Simulation summary

At the PBEsol+DMFT level, δ′-NTi2 (ε_biax = +0.75% in the (110) plane) shows a largest screened d-shell local moment in the paramagnetic phase of 0.039 μB, a largest instantaneous d-shell magnetic moment of 1.558 μB and a ratio of the quasiparticle effective mass to the band mass of 1.202.

At the DFT-r2SCAN level, tetragonal Al5Ir4Mn [P4/mmm, no. 123] (in the unit cell of MnCo4Al5) shows an electronic DOS in a window of about ±0.2 eV centered on the Fermi energy of 0.245 states/eV per atom, a spin polarization near the Fermi level of -68.55 % and a maximum local spin moment of 1.390 μB.

According to BEEF-vdW, Hf5Pd3 [P4/mmm] has a volume per atom of 19 A^3/atom.

According to PET-OMat-S (machine-learned potential), tetragonal FeMnNiPt3 [P4mm, no. 99] (at a pressure of 2 GPa) (remark: not the ground state) has a volume per atom of 14 A^3/atom.